Computed values

We ran HSE06-D3(BJ)//r2SCAN+rVV10 on the reaction O-H* + O-ZnMe* → (O)2Zn* + CH4 (later ligand exchange; following O-H* + ZnMe2 → O-ZnMe* + CH4; the grafted Zn is bonded to one O of the surface) on amorphous SiO2 surface with an OH density of 4.1 nm⁻² (1.45 nm² cell) (remark: r2SCAN+rVV10 missed its lab check on barriers; may be largely strain; one patch of a glass that a learned potential made) and found that its activation energy is 1.27 eV and its E_b,rev referenced to the adsorbed products is 1.29 eV.
When the reaction PH2C(CH3)3(g) → PHC(CH3)3* + H* (dissociative adsorption) at neighbouring atoms of two dimers in one row (bare Si and bare Si) on clean (001) surface of silicon with 2×1 periodicity (2.36 nm² cell) is calculated with HSE06-D3(BJ)//r2SCAN+rVV10 (remark: r2SCAN+rVV10 missed its lab check on barriers; the path was followed in a higher electronic state), the activation energy with respect to the adsorbed reactant is 0.68 eV, the transition-state energy relative to the separated reactants is -1.34 eV and the reverse reaction barrier is 1.05 eV.